First-principles data

crystal	symmetry	system	functional	remark	result
non-crystalline In–Ga–Zn oxide with [In]:[Ga]:[Zn] = 1:2:1	-	Ga atom (bonded to 4 O; 2.64 Å from the defect) at interstitial H (charge -1; as a hydroxyl; nearest metals Zn at 2.3 Å, Zn at 2.4 Å, Ga at 2.6 Å, Zn at 2.8 Å and Ga at 3.1 Å)	DFT (r2SCAN)	such values missed their lab check; a learned potential made the glass; metals trap two of the electrons, and in HSE06 such forms are almost never as stable as charge +1	quadrupole coupling C_Q of ⁷¹Ga -17.3 MHz; field-gradient asymmetry η 0.69
reaction AlH(Cp)* → Al(Cp)* + H* on Al-terminated NiAl(100)	-	-	harmonic transition-state theory on optB88-vdW//rev-vdW-DF2	the same calculation in rev-vdW-DF2 missed its lab check on barriers; an adsorbate's ring lies on the surface, and has nearly left its metal	log10 of the forward rate constant in s⁻¹ (200 °C) 6.9; log10 of the forward rate constant in s⁻¹ (300 °C) 8.0; log10 of the forward rate constant in s⁻¹ (400 °C) 8.9; log10 of the backward rate constant in s⁻¹ (300 °C, per site at unit coverages) 7.7
Si2N2O	Cmc21	Al on Si's site next to F on O's site, charge -1, spin 1/2, about C1 symmetry, nucleus: O with 2 Si at 1.62 to 1.63 Å, 3.9 Å from the atom with the most spin	r2SCAN on HSE06 geometries	this charge is never the stable one	quadrupole coupling eQVzz/h of ¹⁷O -5.12 MHz; net spin on the atom (in its Voronoi cell) 0.005 electrons
hydroxylated m-HfO2(-111) surface (OH coverage: 2.3 nm⁻² terminal, 2.3 nm⁻² bridging)	-	band of the bend of OH bonded to two Hf (the lower in wavenumber of 2 such; 2 modes per cell) at the reacting site before the step O-H* + Si2Cl6 → O-Si(SiCl3)Cl2* + HCl (SiCl3 = trichlorosilyl), cell area 1.3 nm²	DFT-PBEsol	not checked against measurements; rough, from few k-points	infrared intensity (per cell, summed over both in-plane directions) 270 km/mol
(100) silicon substrate, originally bare with buckled dimers in a p(2×2) pattern, that has taken up 5.1 × 10¹⁴ HBr/cm²	-	recoil ejection of SiHBr from the surface, SiHBr group with 2 Si–Si bonds to the solid and its Si at 2.12 Å below the outermost atom, launched as a whole with 10.37 eV along the outward normal, 1.18 nm² surface cell, T = 0 K, single trajectory	r2SCAN molecular dynamics	-	force pulling the SiHBr back (at 13.53 fs) 3.01 eV/Å; force pulling the SiHBr back (at 26.5 fs) 3.61 eV/Å; force pulling the SiHBr back (at 39.7 fs) 3.52 eV/Å; force pulling the SiHBr back (at 57.3 fs) 2.87 eV/Å; force pulling the SiHBr back (at 74.9 fs) 1.95 eV/Å; force pulling the SiHBr back (at 96.9 fs) 0.96 eV/Å
distorted cubic TaN(100) without adsorbates	-	Si atom (bonded to H and 3 N, and to N of the surface) of intact adsorbed SiH(NMe2)3, surface coverage 0.65 nm⁻²	r2SCAN on r2SCAN+rVV10 geometries	the thin slab distorts; the surface is metastable, as it has a lower form	Bader charge of Si (ground state) 2.88 e; Bader charge of Si (with the core hole, counting its charge) 2.23 e; adsorbate's gain of Bader electrons with the core hole (which overstates the charge transfer) 0.90
antipolar orthorhombic (Pbca) Hf0.5Zr0.5O2 with Be on 3.12% of the cation sites and compensating vacancies on 1.56% of the O sites	-	clamped to the polar phase's (111) plane at +2% biaxial strain, in its own lowest orientation, one quasi-random Zr16Hf15BeO63 cell	DFT (r2SCAN)	not checked against measurements	shortest edge of the pseudocubic cell 5.081 Å; middle edge of the pseudocubic cell 5.131 Å; longest edge of the pseudocubic cell 5.309 Å
zinc as an impurity at the Σ = 11 (332) symmetrical tilt boundary about [1-10] in b.c.c. molybdenum	-	substitutional solute on the Mo site, 1.07 atoms nm⁻²	r2SCAN + Landauer transport	this method missed its lab check on pure metals' clean boundaries; may not be converged	specific resistance added to the clean boundary's -0.083 fΩ m²; specific resistance 0.831 fΩ m²; mean electron reflection probability 50.0 %; Landauer conductance per area 0.6017 ×10¹⁵ S/m²